When the O_i^{×} defect in MoBaSbO6 in P312 (27-atom simulation cell) is calculated with SCAN+rVV10, the electronic DOS in a window of about ±0.4 eV centered on the Fermi energy is 0.105 states/eV per atom.

We ran r2SCAN meta-GGA on the V_Nb^{×} defect in NbTi2Si2 in P4/mbm (30-atom simulation cell) and found that its electronic DOS in a window of about ±0.4 eV centered on the Fermi energy is 0.569 states/eV per atom.

We ran r2SCAN+SOC on the V_Pt^{×} defect (next to 1 Ni, 8 Pt and 3 Zn) in Zn2NiPt6 in Fmmm (27-atom simulation cell) and found that its electronic DOS in a window of about ±0.4 eV centered on the Fermi energy is 0.830 states/eV per atom.

When Ir2LaGeP in P4/nmm is calculated with DFT (PBEsol), the electronic DOS in a window of about ±0.4 eV centered on the Fermi energy is 0.524 states/eV per atom.